DFT results

| Formula | Space group | Case | Functional | Remark | Net spin moment of the cell [μB] | Largest spin moment on one atom [μB] |
|---|---|---|---|---|---|---|
| InAl$_{5}$P$_{5}$Sb | #8 | germanium on the phosphorus site (site 2 of 5), 1 in 15 | N12 | doubtful | 0.202 | 0.030 |
| MgCd$_{6}$ZnSe$_{8}$ | #111 | neutral vacancy on the cadmium sublattice (site 2 of 3), 32-atom cell | TM | doubtful: the moment doesn't fit the electron count, so bands are partly filled on this k-mesh | 1.343 | 0.190 |
| orthorhombic aluminum manganese tungsten oxide (Al2MnWO8) | Cmmm, orthorhombic | neutral Al-on-W antisite (Al_W), 48-atom supercell | r²SCAN | - | 9.069 | 2.554 |
| rhombohedral Bi2Te3 | R-3m | Mn substituting for Bi, 1 in 14 | DFT-LDA | - | 4 | 4.078 |
| tetragonal barium titanium nitride (BaTiN2) | P4/nmm, tetragonal | neutral interstitial H (H_i), 32-atom supercell | DD-RSH-CAM | doubtful | 0.000 | 0.000 |
| β-silicon nitride | - | manganese on the silicon site, 1 in 18 | r²SCAN | - | 3 | 2.415 |
| Rb$_{2}$Cu$_{2}$STe | #38 | neutral vacancy on the rubidium sublattice (next to 4 Cu, 4 S and 1 Te), 36-atom cell | r²SCAN | - | 1 | 0.069 |
| RhSi3As2 | P1 | Fe substituting for Rh (site 2 of 2), 1 in 6 | GGA-PBEsol | doubtful | 0.318 | 0.157 |